DFT results

Crystal, Symmetry, Case, Theory, Remark, Result
cubic (B1) AlN with 12.5% Be on the cation sublattice and 4.17% compensating vacancies on the N sublattice, -, "cell and ions relaxed to zero stress, single Al42Be6N46 SQS cell", DFT (PBEsol), the same calculation in r2SCAN+rVV10 missed its lab check, relative energy (wurtzite phase = 0) 235.7 meV per formula unit
BaNiSn3, I4mm, r2SCAN structure, LAK, -, ballistic conductance per unit area across the (001) plane 0.283 ×10¹⁵ S/m²; ballistic conductance per unit area across the (100) plane 0.398 ×10¹⁵ S/m²; ballistic conductance per unit area across the (110) plane 0.393 ×10¹⁵ S/m²; ballistic conductance per unit area across the (101) plane 0.394 ×10¹⁵ S/m²; ballistic conductance per unit area across the (111) plane 0.393 ×10¹⁵ S/m²
amorphous SiO2 with 4.1 OH per nm², -, "reaction O-H* + MoOCl4 → O-MoOCl3* + HCl at a full inhibitor layer of butylphosphonic acid (bound by BuPO3H2 + OH* → PC4H10O3* + H2O; 3.4 per nm²), 1.45 nm² cell, gas at 10 Pa", transition-state theory on optB88-vdW//r²SCAN+rVV10, "not checked against measurements; from a constrained structure, not a true saddle; one patch of a glass that a learned potential made; the slab has a lower form; the true top may be higher; with estimated vibrations", "log10 of net reaction events per site per second at 250 °C, disregarding competing reactions -20.8; log10 of net reaction events per site per second at 400 °C, disregarding competing reactions -16.4; log10 of net reaction events per site per second at 550 °C, disregarding competing reactions -13.6"
organosilicate glass (SiCOH) with one methyl group to three Si (modelled as Si30C10O55H30), -, "one CO molecule, at one cell's lowest site, centred 2.81 Å from the nearest atom of the undisturbed glass, closest contact C to H 2.87 Å", r²SCAN+rVV10, not checked against measurements; the glass is a bond-switching model, "incorporation energy E_inc (free-gas reference, negative means bound) -0.26 eV; change in zero-point energy on dissolution 0.02 eV"